DFT results

DFT-PBEsol gives a random distribution of nitrogen vacancies in tetragonal Mo2N (I41/amd, #141) (3.1 per 100 lattice sites, or 9% of the N sites) (remark: the perfect host distorts too; even the perfect host changes shape in PBEsol, so it may not keep this structure) a typical dNN(N–N) of 2.82 Å, a typical distance d(N–Mo) to the closest Mo atom of 2.08 Å and a typical dNN(Mo–Mo) of 2.73 Å.
transition-state theory on rev-vdW-DF2//r²SCAN+rVV10 gives the reaction Mo(C6H6)2 → Mo(C6H6)* + C6H6 at a full inhibitor layer of acetylacetone (enol) (bound by Hacac + OH* → C5H7O2* + H2O; 3.6 per nm²) on amorphous Al2O3 surface bearing 7.2 OH groups per nm² (1.11 nm² cell, gas at 10 Pa) (remark: not checked against measurements; a higher saddle may lie on the way; a structure isn't fully relaxed; from a constrained structure, not a true saddle; one patch of a glass that a learned potential made; the slab has a lower form; with estimated vibrations) a log10 of the net turnover frequency in s⁻¹ at 150 °C, neglecting competing reactions of -48.9, a log10 of the net turnover frequency in s⁻¹ at 250 °C, neglecting competing reactions of -39.4 and a log10 of the net turnover frequency in s⁻¹ at 350 °C, neglecting competing reactions of -32.9.
ωB97M-V//ωB97X-D3(BJ) predicts that gaseous NiHCp has a spin multiplicity of the ground state of 3.
rev-vdW-DF2 gives the reaction Ti(CH3CH(CH3)O)2* + H* → Ti(CH3CH(CH3)O)* + CH3CH(CH3)OH* on Al-terminated Al3Ti(110) (remark: the saddle is only one stage's, and another may be higher; DFT didn't follow the whole path) a Ti–O distance in the transition state, breaking bond of 3.16 Å, a transition-state O–H distance for the bond being formed of 0.98 Å, a modulus of the imaginary harmonic frequency of the transition structure on a rigid slab of 70 cm⁻¹, a net Bader charge of the adsorbate at the transition state of -0.22 e and a zero-point energy contribution to the forward activation barrier of 0.11 eV.
HSE06 (partly with r²SCAN force constants) + T-matrix and Boltzmann transport gives Si_Al in wurtzite AlN (P63mc, #186) (charge +1, no free-carrier scattering, 1e20 defects/cm³, 300 K, relaxation-time approximation) (remark: the same calculation in r2SCAN missed its lab check on dopants that give free carriers; the defect's scattering is probably a little low) an upper cutoff frequency for 50% of the cumulative phonon thermal conductivity of 4.8 THz and a MFP below which phonons contribute 50% of the lattice thermal conductivity of 330 nm.
a collision-limit estimate on ωB97M-V//PBE0-D3(BJ) with Lindemann falloff predicts that the gas-phase reaction CuI → Cu + I (remark: not checked against measurements) has a log10 of the upper-bound first-order rate constant (s⁻¹) at 300 °C under 100 Pa of N2 of -17.5.
optB88-vdW//rev-vdW-DF2 gives the reaction CH2CHCC* → CHCHCC* + H* on Mo(321) (remark: the same calculation in rev-vdW-DF2 missed its lab check) an activation energy from the adsorbed reactant of 0.60 eV.
DFT-r2SCAN predicts that tetragonal (P42/nmc) HfO2 with La on 6.25% of the cation sites and W on 3.12% of the cation sites (stress-free, one quasi-random Hf29La2WO64 cell) (remark: the same calculation in r2SCAN+rVV10 missed its lab check; the tetragonal cell is distorted, and is tetragonal only on average) has a ΔE vs. Pca2_1 of 37.4 meV per formula unit.
CCSD(T)//ωB97X-D3(BJ) predicts that the gas-phase ion-pair formation e⁻ + Rh(CO)(PF3) → Rh(CO)⁺ + PF3⁻ + e⁻ (remark: not checked against measurements; some of this molecule's thresholds have a large triples correction) has a thermochemical onset at 0 K of 9.88 eV.
ωB97M-V//ωB97X-D3(BJ) predicts that the reaction SiH2FBr(g) + e⁻ → SiH2F⁺(g) + Br(g) + 2e⁻ (remark: not checked against measurements) has a thermochemical onset at 0 K of 12.07 eV.
r²SCAN+rVV10 gives the α-PbO2 phase of TiO2 with 1 Be substituting for Ti and 2 F for O per 8-formula-unit cell (lowest arrangement found, stress-free) (remark: this method missed its lab check; the α-PbO2-type cell is partly reconstructed; these methods wrongly put other TiO2 phases below rutile; the α-PbO2-type cell's phonons weren't tested) a ΔE vs. rutile of -15.1 meV per formula unit.
r²SCAN+rVV10 gives HCOOH on Si(100)-(2×1) with each dimer atom capped by a single Cl (coverage 0.85 per nm², intact) (remark: not checked against measurements; at best metastable, as a reacted form is lower in r2SCAN+rVV10) an adsorption energy (negative if bound) of -0.24 eV.